Calculated properties

[TASK on r2SCAN geometries] InAlP2 (space group P-4m2) with 12.5% of the Al atoms replaced by Sn (1.4×10²¹ cm⁻³), long-range-ordered alloy, regularly spaced neutral dopants, constrained to the pristine r2SCAN cell, no SO coupling (remark: not checked against measurements; its carriers are neither clearly free nor bound): calculated mean energy of the minority-spin Sn s level in the gap (above the valence band edge) = 2.54 eV, calculated bottom of the minority-spin Sn s level in the gap (above the valence band edge) = 2.36 eV, calculated top of the minority-spin Sn s level in the gap (above the valence band edge) = 2.66 eV, filling of the minority-spin Sn s level in the gap = 1 %, share on Sn of the minority-spin Sn s level in the gap = 29 %